Task: estimate the DFT (PBEsol) result for titanium vanadium oxide (TiVO4) (Pc).
Answer: a-axis lattice constant 5.413 Å, lattice parameter b 4.561 Å, c-axis lattice parameter 5.397 Å, D_calc 4.484 g/cm^3, mean nearest-neighbour (NN) spacing 1.852 Å and ∠(a, c) of the conventional cell 115.2 deg